Simulation summary

pristine W(110), surface W atom (bonded to 10 W, and to C of the adsorbate; level with the adsorbate-free surface's top heavy atom) beside intact adsorbed Ta(NMe2)5, coverage 0.88 per nm²; PBEsol ΔSCF on r2SCAN+rVV10 geometries (remark: its lab check passed, but had no case like this; partly dissociated, with a bond stretched by over 18%; at best metastable, as a reacted form is lower); W 4f7/2 BE (vs. EF, one-point calibration to experiment) 31.19 eV; W 4f7/2 chemical shift referenced to the substrate's own W 4f7/2 line -0.20 eV
distorted form of the adsorbate-free c-TaN(100) surface, W atom (bonded to 6 F, and to N and Ta of the surface) of intact adsorbed WF6, coverage 0.65 per nm²; RPBE ΔSCF on r2SCAN+rVV10 geometries (remark: its lab check passed, but had no case like this; the thin slab distorts; the surface is metastable, as it has a lower form; a lower magnetic state wasn't used; the slab is probably too thin, so it may be 0.4 eV off; its calibration, in a metal, may not carry over; a bond of the surface opens; less sure for a transition metal in a compound); W 4f7/2 BE (vs. EF, one-point calibration to experiment) 33.38 eV
pristine Ir(111), W atom (in C5O5W; bonded to 5 C, and to 3 Ir of the surface) of the adsorbed product of the step W(CO)6 → W(CO)5* + CO*, coverage 0.98 per nm²; r2SCAN ΔSCF on r2SCAN+rVV10 geometries (remark: its lab check passed, but had no case like this; its calibration, in a metal, may not carry over; the product may have lower forms; less sure for a transition metal in a compound); W 4f7/2 BE (vs. EF, one-point calibration to experiment) 30.96 eV
hydroxylated α-cristobalite SiO2(101) (single silanols, 4.9 OH/nm²), W atom (in CH3Cl3W; bonded to C and 3 Cl, and to O of the surface) of the adsorbed product of the step O-WCl4* + AlMe3 → O-WMeCl3* + AlMe2Cl (earlier: WCl5 binds at O-H and loses Cl as HCl), coverage 0.61 per nm²; PBEsol ΔSCF on r2SCAN+rVV10 geometries (remark: its lab check passed, but had no case like this; its calibration, in a metal, may not carry over; the product may have lower forms; about the mean of a spin-split line; less sure for a transition metal in a compound); binding energy Eb of the tungsten 4f7/2 level with respect to the vacuum level of the surface without adsorbates (calibrated to one measured line) 40.08 eV
pristine Ru(0001), W atom (in Cl4W; bonded to 4 Cl, and to 3 Ru of the surface) of reacted WCl6 (split into Cl4W (on Ru) and 2 × Cl (on Ru)), coverage 0.99 per nm²; PBEsol ΔSCF on r2SCAN+rVV10 geometries (remark: its lab check passed, but had no case like this; its calibration, in a metal, may not carry over; other products may be lower; less sure for a transition metal in a compound); W 4f7/2 BE (vs. EF, one-point calibration to experiment) 32.16 eV
bare Rh(111), W atom (in Cl3W; bonded to 3 Cl, and to 4 Rh of the surface) of the adsorbed product of the step WCl4* → WCl3* + Cl* (earlier: WCl5 dissociates at its bond to Cl), coverage 1.01 per nm²; PBEsol ΔSCF on r2SCAN+rVV10 geometries (remark: its lab check passed, but had no case like this; its calibration, in a metal, may not carry over; the product may have lower forms; less sure for a transition metal in a compound); W 4f7/2 BE (vs. EF, one-point calibration to experiment) 32.30 eV
orthorhombic Hf0.5Zr0.5O2 between W(001) electrodes, W atom (bonded to 1 H at 1.79 Å, 1 O at 2.27 Å and 7 W at 2.64 to 3.28 Å; bonded to the added H; in the electrode's outer plane that the polarization points towards) at interstitial H (1.4 Å outside the electrode's outer plane that the polarization points towards) in a stack; PBEsol ΔSCF on r2SCAN geometries (remark: atoms' shifts narrowly missed their lab check; one small model of the interface); Fermi-level-referenced W 4f7/2 binding energy (calibrated with one measured line) 30.87 eV; shift in the tungsten 4f binding energy from its average in the interior of the electrode in the structure without the defect -0.17 eV; initial-state component of the W 4f binding-energy shift, referenced to the average peak position inside the electrode in the defect-free structure -0.02 eV; ΔEB(W 4f), final-state component, with zero at the mean line inside the electrode of the defect-free stack -0.15 eV
pristine Al(111), W atom (bonded to 6 F, and to Al of the surface) of intact adsorbed WF6, coverage 0.91 per nm²; PBEsol ΔSCF on r2SCAN+rVV10 geometries (remark: its lab check passed, but had no case like this; partly dissociated, with a bond stretched by over 18%; its calibration, in a metal, may not carry over; at best metastable, as a reacted form is lower; about the mean of a spin-split line; less sure for a transition metal in a compound); W 4f7/2 BE (vs. EF, one-point calibration to experiment) 33.28 eV
bare Co(0001), W atom (in C4O4W; bonded to 4 C, and to 3 Co of the surface) of the adsorbed product of the step W(CO)5* → W(CO)4* + CO* (earlier: W(CO)6 dissociates at its bond to CO), coverage 1.19 per nm²; PBEsol ΔSCF on r2SCAN+rVV10 geometries (remark: its lab check passed, but had no case like this; its calibration, in a metal, may not carry over; the product may have lower forms; less sure for a transition metal in a compound); W 4f7/2 BE (vs. EF, one-point calibration to experiment) 30.79 eV